Calculated properties

## perovskite-phase SrTiO3 with Y occupying 1 of the Sr sites and Al occupying 1 of the Ti sites in 8 formula units, SG P1, 1 SQS cell, unstressed, pc axes a ≤ b ≤ c
LDA results
remark: the same calculation in PBEsol on the r2SCAN+rVV10 structure missed its lab check
clamped-ion permittivity ε_∞,a: 5.94
high-frequency dielectric constant along b: 5.98
ε_∞ along c: 5.84

## Ruddlesden-Popper Sr2TiO4, (001) film at -3% biaxial strain, space group Cmce, the ideal Ruddlesden-Popper cell's axes a ≤ b
PBEsol on r²SCAN+rVV10 geometries results
remark: this method missed its lab check
clamped-ion permittivity ε_∞,a: 5.23
high-frequency dielectric constant along b: 5.23
ε_∞ along c: 4.76

## RP-phase Sr3Ti2O7, I4/mmm, zero stress, ideal RP cell axes, a ≤ b
r²SCAN+rVV10 results
remark: not checked against measurements; from finite fields, so perhaps 2-3% low
clamped-ion permittivity ε_∞,a: 4.96
high-frequency dielectric constant along b: 4.96
ε_∞ along c: 4.79

## RP-phase Ba2TiO4, I4/mmm, zero stress, ideal RP cell axes, a ≤ b
LDA results
remark: the same calculation in PBEsol on the r2SCAN+rVV10 structure missed its lab check; functionals give different space groups
clamped-ion permittivity ε_∞,a: 5.37
high-frequency dielectric constant along b: 5.37
ε_∞ along c: 5.07

## rutile TiO2 with 2 La for Ti and 1 O vacancy in 8 formula units, lowest arrangement found, (001) film at -2% biaxial strain, space group P1, the ideal rutile cell's axes a ≤ b
PBEsol on r²SCAN+rVV10 geometries results
remark: this method missed its lab check; the rutile cell is partly reconstructed
clamped-ion permittivity ε_∞,a: 4.98
high-frequency dielectric constant along b: 5.07
ε_∞ along c: 5.42

## rutile TiO2 supercell (8 formula units) containing 2 interstitial H plus 2 Sc substituting for Ti, space group P1, lowest-energy configuration sampled, fully relaxed at zero pressure, a ≤ b in the parent rutile frame
LDA results
remark: the same calculation in PBEsol on the r2SCAN+rVV10 structure missed its lab check
clamped-ion permittivity ε_∞,a: 6.03
high-frequency dielectric constant along b: 6.05
ε_∞ along c: 6.75

## rutile TiO2 with 1 Sn for Ti in 8 formula units, (110) film clamped to the lattice of SnO2, space group Cm, the ideal rutile cell's axes a ≤ b
PBEsol results
remark: the same calculation in PBEsol on the r2SCAN+rVV10 structure missed its lab check
clamped-ion permittivity ε_∞,a: 6.24
high-frequency dielectric constant along b: 6.24
ε_∞ along c: 6.98

## coherent, periodic (001) multilayer of perovskite-phase SrTiO3 and CaHfO3, 1 and 1 cation planes in turn, stress-free, space group Pc, pseudocubic axes a ≤ b
PBEsol results
remark: the same calculation in PBEsol on the r2SCAN+rVV10 structure missed its lab check
clamped-ion permittivity ε_∞,a: 5.01
high-frequency dielectric constant along b: 5.01
ε_∞ along c: 5.08

## RP-phase Ca3Zr2O7, (001) film at -2% biaxial strain, space group Cmc21, the ideal Ruddlesden-Popper cell's axes a ≤ b
PBEsol results
remark: the same calculation in PBEsol on the r2SCAN+rVV10 structure missed its lab check
clamped-ion permittivity ε_∞,a: 4.41
high-frequency dielectric constant along b: 4.41
ε_∞ along c: 4.32

## B1-MgO/B1-BeO (001) superlattice, P21 structure at zero stress, 3 + 1 cation planes per period, a ≤ b (pseudocubic)
PBEsol results
remark: the same calculation in PBEsol on the r2SCAN+rVV10 structure missed its lab check; functionals give different space groups
clamped-ion permittivity ε_∞,a: 3.17
high-frequency dielectric constant along b: 3.18
ε_∞ along c: 3.27

## perovskite SrTiO3 with 1 C for Ti in 8 formula units, stress-free, space group P1, pseudocubic axes a ≤ b ≤ c
LDA results
remark: the same calculation in PBEsol on the r2SCAN+rVV10 structure missed its lab check
clamped-ion permittivity ε_∞,a: 5.44
high-frequency dielectric constant along b: 5.51
ε_∞ along c: 5.49

## In/Ta-substituted SrTiO3 in the perovskite structure (1 Ti-site In and 1 Ti-site Ta per 8 f.u.), most stable configuration found, fully relaxed, P1 symmetry, pseudocubic a ≤ b ≤ c
PBEsol results
remark: the same calculation in PBEsol on the r2SCAN+rVV10 structure missed its lab check; functionals give different space groups
clamped-ion permittivity ε_∞,a: 5.64
high-frequency dielectric constant along b: 5.62
ε_∞ along c: 5.42

## perovskite (SrHfO3)_8 containing 4 substitutional Ba at Sr positions, Pmm2 structure, single quasi-random cell, no applied stress, pseudo-cubic axes a, b, c from shortest to longest
PBEsol on r²SCAN+rVV10 geometries results
remark: this method missed its lab check
clamped-ion permittivity ε_∞,a: 4.57
high-frequency dielectric constant along b: 4.57
ε_∞ along c: 4.63

## La/F co-substituted rutile TiO2 (1 Ti-site La and 1 O-site F per 16 f.u.), most stable of the configurations tested, unstressed, monoclinic Cm, axes as in ideal rutile with a ≤ b
LDA results
remark: the same calculation in PBEsol on the r2SCAN+rVV10 structure missed its lab check; the rutile cell is partly reconstructed; the rutile cell can't hold a distortion that may lower it
clamped-ion permittivity ε_∞,a: 6.79
high-frequency dielectric constant along b: 6.88
ε_∞ along c: 7.90

## TiO2 (rutile), (110) film strained 25% of the way to the lattice of WO2, space group Imma, the ideal rutile cell's axes a ≤ b
PBEsol results
remark: the same calculation in PBEsol on the r2SCAN+rVV10 structure missed its lab check
clamped-ion permittivity ε_∞,a: 6.99
high-frequency dielectric constant along b: 6.99
ε_∞ along c: 8.66

## rutile TiO2 with 2 Ti replaced by La and 1 oxygen vacancy in a supercell of 8 formula units, lowest-energy arrangement considered, (101) film with in-plane lattice parameters fixed to those of SnO2, SG P1, axes as in ideal rutile
PBEsol results
remark: the same calculation in PBEsol on the r2SCAN+rVV10 structure missed its lab check; the rutile cell is probably only metastable; the rutile cell is partly reconstructed; for one orientation of the dopants
clamped-ion permittivity ε_∞,a: 5.12
high-frequency dielectric constant along b: 4.97
ε_∞ along c: 5.43